Task: estimate the r²SCAN result for the (001) surface of BaMn2P2 [I4/mmm] (ending in half a plane of Ba over P) (remark: The ionisation energy lies outside the usual range, so it may be wrong).
Answer: average surface stress (fxx + fyy)/2 (positive in tension) 0.1 N/m